First-principles data

Compound & System & Functional & Remark & Result \\
\hline
F on O's site in amorphous In-Zn oxide (In:Zn = 1:3) & at an O site originally bonded to Zn at 1.99 Å, Zn at 2.02 Å, In at 2.13 Å, In at 2.30 Å & hybrid DFT (HSE06) & a learned potential made the glass; not checked against measurements; one site in one model; includes a lasting rearrangement of the glass & energy of reaction of ½F₂ with the oxygen vacancy of charge 0 to give a filled site of charge +1 (Fermi level at the bottom of the conduction band, negative if energetically favourable) -4.72 eV; energy of reaction of ½F₂ with the oxygen vacancy of charge +2 to give a filled site of charge +1 (Fermi level at the bottom of the conduction band, negative if energetically favourable) -4.45 eV \\
chlorine substituting for oxygen in amorphous gallium zinc oxide with Ga:Zn = 1:1 & on a threefold-coordinated O site with Ga (1.86, 1.87 Å) and Zn (1.93 Å) neighbors in the pristine host & DD-PBE0 & a learned potential made the glass; not checked against measurements; one site in one model & energy of reaction of ½Cl₂ with the oxygen vacancy of charge 0 to give a filled site of charge +1 (Fermi level at the bottom of the conduction band, negative if energetically favourable) -0.88 eV; energy of reaction of ½Cl₂ with the oxygen vacancy of charge +2 to give a filled site of charge +1 (Fermi level at the bottom of the conduction band, negative if energetically favourable) -3.17 eV \\
fluorine substituting for oxygen in amorphous gallium zinc oxide with Ga:Zn = 1:5 & site: O, original coordination: 4 Zn (1.93, 1.95, 1.95, 2.02 Å) & DFT (r2SCAN) & a learned potential made the glass; not checked against measurements; one site in one model & energy of reaction of ½F₂ with the oxygen vacancy of charge +2 to give a filled site of charge +1 (Fermi level at the bottom of the conduction band, negative if energetically favourable) -5.37 eV \\
fluorine substituting for oxygen in amorphous indium zinc oxide with In:Zn = 1:2 & at an O site originally bonded to Zn at 1.95 Å, In at 2.15 Å, In at 2.23 Å, Zn at 2.46 Å, In at 2.48 Å & HISS & a learned potential made the glass; not checked against measurements; one site in one model & energy of reaction of ½F₂ with the oxygen vacancy of charge 0 to give a filled site of charge +1 (Fermi level at the bottom of the conduction band, negative if energetically favourable) -5.70 eV; energy of reaction of ½F₂ with the oxygen vacancy of charge +2 to give a filled site of charge +1 (Fermi level at the bottom of the conduction band, negative if energetically favourable) -4.43 eV \\